Calculated properties

We ran transition-state theory on HSE06-D3(BJ)//r²SCAN+rVV10 on the reaction [C2H5S2]* + HfCl4 → Cl* + [C2H5S2]HfCl3 at a full inhibitor layer of 1,2-ethanedithiol (bound by ethanedithiol + OH* → C2H5S2* + H2O; 3.3 per nm²) on amorphous HfO2 with 6.7 OH per nm² (1.19 nm² cell, gas at 10 Pa) (remark: not checked against measurements; one patch of a glass that a learned potential made; the separated products may be too high; with estimated vibrations) and found that its Arrhenius activation energy for desorption of the gaseous product at 250 °C is 1.58 eV and its common logarithm of k_des in s⁻¹ for the volatile product at 250 °C is 4.9.
We ran transition-state theory on rev-vdW-DF2//r²SCAN+rVV10 on the reaction C5H7O2* + H2O → Hacac + OH* at a full inhibitor layer of acetylacetone (enol) (bound by Hacac → C5H7O2* + ½ H2; 2.4 per nm²) on bare Pt(111) surface (in-plane cell area 1.67 nm², pressure of the gas 10 Pa) (remark: r2SCAN+rVV10 missed its lab check on layers' densities and losses; other bonds change too) and found that its Arrhenius activation energy for desorption of the gaseous product at 250 °C is 0.65 eV and its common logarithm of k_des in s⁻¹ for the volatile product at 250 °C is 12.1.
When the reaction N-H* + Hf(MeCp)2Me(OMe) → N-Hf(MeCp)2(OMe)* + CH4 (Hf(MeCp)2Me(OMe) = methoxo(methyl)bis(methylcyclopentadienyl)hafnium) on Si(100)-(2×1):NH2,H (one pair per dimer, NH2 confined to one side of the dimer row) (in-plane cell area 1.18 nm², pressure of the gas 10 Pa) is calculated with transition-state theory on optB88-vdW//r²SCAN+rVV10 (remark: not checked against measurements), the Arrhenius activation energy for desorption of the gaseous product at 250 °C is 0.03 eV and the common logarithm of k_des in s⁻¹ for the volatile product at 250 °C is 12.5.
When the reaction MoH(C5H5)2* + H2 → MoH2(C5H5)2* + H* (with that H on an atom that held the fragment, and then MoC10H12 leaves to the gas) on a-Ta2O5 at 4.7 OH nm⁻² with surface-bound O-MoH(C5H5)2* from the Cp2MoH2 + O-H* step with H2 elimination (in-plane cell area 1.27 nm², pressure of the gas 10 Pa) is calculated with transition-state theory on rev-vdW-DF2//r²SCAN+rVV10 (remark: not checked against measurements; one patch of a glass that a learned potential made; the precursor's own reaction is doubtful; the slab has a lower form), the Arrhenius activation energy for desorption of the gaseous product at 250 °C is 1.07 eV and the common logarithm of k_des in s⁻¹ for the volatile product at 250 °C is 8.2.